DFT results

| Compound | Symmetry | System | Method | Total magnetic moment per cell [Bohr magnetons] | Largest single-site spin moment (m_max) [Bohr magnetons] |
|---|---|---|---|---|---|
| AlPSe3 | C2/m | neutral Se-on-P antisite defect (SeP), 30-atom supercell | SCAN+rVV10 | 1.001 | 0.283 |